first transition state in the aqueous cleavage of the B-O bond of B(OH)2-OPO(OH)2 (a cluster model of borophosphosilicate glass) by OH⁻, 3 further explicit waters, etchant at 1 mol/L, associative path; at this point: B-O forms; ωB97M-V/SMD//B3LYP-D4; B-O Wiberg bond order (bond to the leaving group): 0.81; IAO charge on the central B atom: 0.90 e; net atomic charge of the leaving O from IAO population analysis: -0.87 e; Wiberg index for the partially formed B-O bond: 0.29